Computed values

Task: estimate the r2SCAN meta-GGA result for La6O12Te (R-3, no. 148).
Answer: closest Te–O contact distance 1.96 Å and closest La–O contact distance 2.33 Å

Q: What does r2SCAN meta-GGA give for BiGd3O7 (Cmcm, no. 63)?
A: The pressure coefficient dω/dp of the highest optical phonon is 5.8 cm-1/GPa, the −d ln ω_max/d ln V is 1.27, the minimum mode Grüneisen parameter γ_min (ω ≥ 50 cm-1) is -0.2 and the bulk modulus B is 153 GPa.

Q: What does r2SCAN meta-GGA give for YWN3 (P21/m)?
A: The average on-site force constant of Y is 193 N/m, the average on-site force constant of W is 650 N/m and the average on-site force constant of N is 280 N/m.

Task: estimate the r2SCAN meta-GGA result for RhTeY (F-43m, no. 216) (at 300 K).
Answer: frequency below which phonons contribute 50% of κL 77 cm^-1 and frequency below which phonons contribute 90% of κL 122 cm^-1

Q: What does r²SCAN+U and HSE06 give for MnO6SnZr (P42nm, no. 102) (remark: signs depend on the cell's orientation)?
A: The piezoelectric stress coefficient e15 is -0.04 C m⁻², the piezoelectric stress coefficient e31 is 0.09 C m⁻² and the piezoelectric stress coefficient e33 is -0.10 C m⁻².

Q: What does r²SCAN + spin-orbit coupling give for S6Sb3Sc (P21/m, no. 11) (remark: The undoped crystal's own electrons and holes change the coefficient by 10 μV/K or more up to 10¹⁸ per cm³ at 900 K, and the second set's often at heavier doping and lower temperature too. Those values hang on the gap, and on giving electrons and holes the same relaxation time. r2SCAN usually makes a gap too narrow. HSE06 gives these bands a gap of 1.38 eV)?
A: The undoped electrical conductivity over relaxation time along the best-conducting direction at 600 K is 0.00071 ×10¹⁸ per Ω m s, the undoped electrical conductivity over relaxation time along the best-conducting direction at 900 K is 0.024 ×10¹⁸ per Ω m s, the undoped conductivity-to-relaxation-time ratio in the second most conductive principal direction at 600 K is 0.00066 ×10¹⁸ per Ω m s, the undoped conductivity-to-relaxation-time ratio in the second most conductive principal direction at 900 K is 0.024 ×10¹⁸ per Ω m s, the smallest principal value of intrinsic σ/τ at 600 K is 0.00024 ×10¹⁸ per Ω m s and the smallest principal value of intrinsic σ/τ at 900 K is 0.0082 ×10¹⁸ per Ω m s.

Task: estimate the r²SCAN+rVV10 result for As4CsIO6 (P6/mmm, no. 191) (at 300 K).
Answer: lattice thermal conductivity κL 5.6 W/(m K), phonon thermal conductivity of the isotopically pure crystal 5.6 W/(m K), polycrystalline lattice thermal conductivity (100 nm grain size) 4.5 W/(m K), phonon thermal diffusivity Dph 3.3 mm²/s, volumetric heat capacity at constant volume 1.70 MJ/(m³ K) and heat-capacity-weighted anharmonic phonon linewidth as a percentage of frequency 1.8

Task: estimate the HSE06 + spin-orbit coupling result for holes in Y2CrO6 (C2/c).
Answer: peak τ-scaled power factor σS²/τ at 300 K 25 ×10¹⁰ W/(m K² s), peak τ-scaled power factor σS²/τ at 600 K 31 ×10¹⁰ W/(m K² s) and peak τ-scaled power factor σS²/τ at 900 K 29 ×10¹⁰ W/(m K² s)

Task: estimate the r²SCAN+U and HSE06 result for BaMnO3 (P63cm).
Answer: elastic stiffness constant C11 154 GPa, elastic stiffness constant C12 57.9 GPa, elastic stiffness constant C13 13.0 GPa, elastic stiffness constant C33 200 GPa and elastic stiffness constant C44 13.8 GPa

Task: estimate the r²SCAN+U and HSE06 result for AlGaNiO4 (Imma, no. 74).
Answer: wavenumber of the highest-lying longitudinal polar phonon 804 cm^-1

Q: What does r2SCAN meta-GGA give for tetragonal RDP (remark: has imaginary modes; without LO-TO splitting)?
A: The maximum zone-center phonon frequency (no LO-TO splitting) is 1370 cm^-1.

Task: estimate the r2SCAN meta-GGA result for N2Sr2Zn (I4/mmm, no. 139).
Answer: pressure coefficient dω/dp of the highest optical phonon 6.0 cm-1/GPa, −d ln ω_max/d ln V 0.65, minimum mode Grüneisen parameter γ_min (ω ≥ 50 cm-1) -0.1 and bulk modulus B 72 GPa

Task: estimate the HSE06 + spin-orbit coupling result for AuCsTe (Pmma, no. 51).
Answer: Seebeck coefficient S of the undoped material at 900 K -543 uV/K

Task: estimate the r²SCAN+U and HSE06 result for BiFe2InO6 (R3).
Answer: static dielectric constant 27.4

Task: estimate the r²SCAN+rVV10 result for HITeTh (R3m, no. 160) (at 300 K).
Answer: third-order force as a percentage of the second-order force for classical thermal displacements 17, 100 × τ_4ph⁻¹/τ_total⁻¹ for heat-carrying modes 6 and wave-like tunneling share of κL in percent 0.00

Q: What does r²SCAN + spin-orbit coupling give for p-type conduction in Cu2O4ScY (P-3m1, no. 164)?
A: The peak τ-scaled power factor σS²/τ at 300 K is 44 ×10¹⁰ W/(m K² s), the peak τ-scaled power factor σS²/τ at 600 K is 61 ×10¹⁰ W/(m K² s) and the peak τ-scaled power factor σS²/τ at 900 K is 68 ×10¹⁰ W/(m K² s).